crystal, space group, system, functional, remark, result
"hydroxylated rutile SnO2(110), with 4.7 terminal OH and 4.7 bridging OH per nm², after replacing 2.3 OH per nm² by F", -, 1.29 nm² cell, r2SCAN+rVV10, sensitive to the slab's thickness, "vacuum level shift relative to the unmodified surface, referenced to the electrostatic potential deep in the slab 0.54 eV"
amorphous SiO2 with 4.1 OH per nm², -, "reaction [C2H5O]* + MoO2Cl2 → Cl* + [C2H5O]MoO2Cl at a full inhibitor layer of ethanol (bound by EtOH + OH* → C2H5O* + H2O; 3.4 per nm²), less one molecule per cell,, 1.45 nm² cell", r2SCAN+rVV10, not checked against measurements; one patch of a glass that a learned potential made; the slab has a lower form, ETS relative to the separated reactants 0.49 eV; energy barrier with respect to the adsorbed state 1.21 eV; reaction energy from the separated reactants to the adsorbed products 0.02 eV; reaction energy between isolated reactants and isolated products 0.46 eV
"hydroxylated monoclinic HfO2(-111), with 2.3 terminal OH and 2.3 bridging OH per nm²", -, "band of the O-H stretch of weakly hydrogen-bonded OH bonded to Hf (one mode per cell) at the reacting site before the step (O)2HfCl2* + H2O → (O)2HfCl(OH)* + HCl (earlier: HfCl4 binds at O-H and loses Cl as HCl, then the grafted group loses Cl as HCl to another O-H), 1.3 nm² cell", rev-vdW-DF2, such values missed their lab check in r2SCAN+rVV10, ν̃_harm 3604 cm^-1
reaction Ir(acac)3(g) + AlCl3(g) + 12 H2(g) → IrAl(s) + 15/2 C2H4(g) + 3 HCl(g) + 6 H2O(g), -, acac: acetylacetonate, ωB97M-V with measured sublimation enthalpies and rev-vdW-DF2's formation energy of the solid, this method missed its lab check, enthalpy of reaction at 298 K 1.42 eV
ZrB2, "P6/mmm, No. 191", "Cu impurity, chemical-potential range limited by precipitation of the pure elements or by vacancies forming spontaneously, without other compounds as competing phases", DFT (r2SCAN), this method missed its lab check; may not be converged with the cell's size; this route is in doubt, "equilibrium activation energy for diffusion by the Zr vacancy mechanism, relative to its most stable site (Zr-rich limit) 13.62 eV; equilibrium Ea for Zr-vacancy-assisted diffusion from the ground-state site, B-rich 6.28 eV"
interstitial H in amorphous In-Zn oxide (In:Zn = 1:3), -, "153-atom sample no. 4, Fermi level at the conduction band minimum, against ½H2", DFT (r2SCAN), "a learned potential made the glass; the activation energy is too high, to judge by measurements", "E_f + Em (lowest formation energy, long-range migration barrier), q = +1 -0.03 eV"
gaseous SiMe3(OtBu)⁺, -, "doublet, cation of: (tert-butoxy)trimethylsilane", ωB97X-D3(BJ), -, largest angle subtended at Si by C and O 121 °
gaseous Ni(CNMe), -, name: (methyl isocyanide)nickel, B2GP-PLYP-D3(BJ)//ωB97X-D3(BJ), not checked against measurements, adiabatic ionization energy 7.09 eV
gaseous NiPr, -, name: isopropylnitrene, ωB97X-D3(BJ), -, Hirshfeld (stockholder) charge of each CH3 group 0.04 e; net charge on the CH group from Hirshfeld population analysis 0.02 e; Hirshfeld partial charge on nitrogen -0.10 e; Hirshfeld spin population per CH3 group 0.08; sum of Hirshfeld atomic spin populations over the CH group 0.17; spin population (Hirshfeld) of the nitrogen atom 1.67
Si2N2O in the amorphous state, -, "reaction Si-O + HBr → Si-Br + H-O of one molecule with one Si-O bond, in the product state for one 1.62 Å bond selected for its low-energy transition state, attacked Si coordinated to 2 O and 2 N, leaving O to 2 Si at 120° to that bond", r2SCAN+rVV10, a learned potential made the glass; the attacked bond doesn't fully break, internuclear distance r between the attacked silicon and the leaving oxygen 1.74 angstrom; Si–Br_mol distance at the attacked Si 2.40 angstrom; Br(molecule)–H(transferred) distance 2.75 angstrom; r(leaving O···transferred H) 1.03 angstrom
an extra N atom in amorphous Ta4N5, -, "mean over cells, without zero-point energy", RPBE on rescaled r2SCAN geometries, "not checked against measurements; the glass itself settled at a site, which makes this unsure; a most stable site has a host atom moved to another place, and a lower one may have been missed; an unconverged hop may be higher; exchange with the host's own atoms wasn't searched, and may be easier; for H in metallic glasses such barriers are mostly above the measured ones; a learned potential made the glass", diffusivity activation energy (Ea) 3.45 eV
wurtzite AlN with B on 16.7% of the cation sites, -, "(0001) film at +1% biaxial strain, one quasi-random Al40B8N48 cell, single domain", DFT (r2SCAN), the same calculation in r2SCAN+rVV10 missed its lab check, "d33,f along the film normal 3.82 pm/V"
reaction Ti(N(CH3)2)2Cl2(g) + 11/3 [Al(CH3)2Cl]2(g) + 9/2 H2(g) → Al3Ti(s) + 11/3 Al(CH3)Cl2(g) + 2/3 AlCl3(g) + 2 CH3NCH2(g) + 11 CH4(g), -, -, CCSD(T) with measured sublimation enthalpies and rev-vdW-DF2's formation energy of the solid, -, enthalpy of reaction at 298 K 0.98 eV
single Mg atom on free-standing graphene with a six-atom vacancy (one ring removed) whose 6 edge atoms are each terminated by one F, -, -, r2SCAN+rVV10, this method missed its lab check, "ΔETS for atom permeation, referenced to the gas-phase atom -0.06 eV; relative energy of the pass-through transition state (zero: Mg atom in its bulk) 1.75 eV; energy at the top of the pass-through path measured from the adatom state on the pristine monolayer 0.08 eV"
gas-phase dissociative ionization e⁻ + AlMe(hfac) → AlMe + hfac⁺ (rearranged) + 2 e⁻, -, hfac: hexafluoroacetylacetonato, B2GP-PLYP-D3(BJ)//ωB97X-D3(BJ), not checked against measurements, reaction threshold energy from thermochemistry at 0 K 15.37 eV
β-Si3N4(0001) with NH2 and NH coverages of 6.0 and 6.0 nm⁻², -, "band of the symmetric N-H stretch of weakly hydrogen-bonded NH2 bonded to Si (2 modes per cell) at the reacting site before the step N-H* + SiMe2(NMe2)2 → N-SiMe2(NMe2)* + HNMe2, lateral cell size 1.5 nm²", rev-vdW-DF2, not checked against measurements, infrared intensity per cell for polarization perpendicular to the surface 0.0 km/mol
AlN, -, "Ge substituting for N, charge 0, spin 1/2, about C1 symmetry, nucleus: Al with 3 N at 1.85 to 1.89 Å and 1 Ge at 2.27 Å, 2.27 Å from the atom with the most spin", DD-PBE0 on HSE06 geometries, -, e²qQ/h of ²⁷Al 5.39 MHz; ∫(ρ↑ − ρ↓) dV over the atom's Voronoi cell 0.096 electrons
HfZrO4, "Pc, No. 7", "Sb substituting for Hf, ordered phase of the alloy, minimum-energy defect configuration at each q", DFT (r2SCAN), not checked against measurements, "lowest principal value of the force dipole tensor at defect charge q = +1, Fermi level at the top of the valence band (positive when it dilates the crystal) -4.2 eV; intermediate principal value of the elastic dipole tensor (positive = expansive) for charge state +1, Fermi level at the VBM 0.9 eV; largest elastic dipole eigenvalue at charge +1, Fermi energy at the valence-band maximum (positive if the lattice expands) 7.1 eV"
polar orthorhombic (Pca21) ZrO2 with Ca on 3.12% of the cation sites and compensating vacancies on 1.56% of the O sites, -, "(001) film at +3% biaxial strain, one quasi-random Zr31CaO63 cell, lowest unconstrained path found for polarization reversal in 32 formula units", DFT (LDA), not checked against measurements; the path passes a structure below both polar states; its saddle is one of uniform reversal, "energy barrier to polarisation reversal, ΔEb 13.1 meV per formula unit"
single interstitial Ru atom in a-Zr2Al2O7, -, "charge q = 0, average of all cells", DFT (r2SCAN), not checked against measurements; a learned potential made the glass, barrier for 10 Å migration out of its deepest site 2.69 eV
w-AlN:Er with Er at 33.3% of cation sites, -, "stress-free, Al32Er16N48 SQS supercell, one configuration", hybrid DFT (HSE06), the same calculation in r2SCAN+rVV10 missed its lab check, high-frequency dielectric constant perpendicular to the c axis 4.90; high-frequency dielectric constant parallel to the c axis 5.03
CdSe, "P63mc, No. 186", "1/3[2-1-10](0001) slip, shuffle-type slip plane", HSE06 on r2SCAN geometries, not checked against measurements, γus (normal and lateral relaxation) 479 mJ/m²
otherwise chlorine-covered silicon (001)-(2×1) surface, -, "reaction Si2H6(g) → Si2H5* + H* (dissociative adsorption) at the two atoms of one dimer (bare Si and bare Si), 2.36 nm² slab cell", transition-state theory on HSE06-D3(BJ)//r2SCAN+rVV10, r2SCAN+rVV10 missed its lab check on barriers, log10 of the rate coefficient in s⁻¹ for crossing the barrier out of the adsorbed state at 1000 °C 11.5
the gas-phase ligand exchange Ti(N(CH3)2)3Cp + AlH3 → TiH(N(CH3)2)2Cp + AlH2(N(CH3)2), -, -, ωB97X-D3(BJ), -, distance between the Ti and N atoms of the reacting bond in the first reactant 1.91 angstrom; Mayer bond order (MBO) of the reactive Ti–N bond in the first reactant 1.00; Hirshfeld charge of Ti in the first reactant 0.44 e; reacting Al-H bond distance in reactant 2 1.59 angstrom; Al–H Mayer bond order in the second reactant (reacting bond) 0.95; Hirshfeld atomic charge q(Al) in the second reactant 0.49 e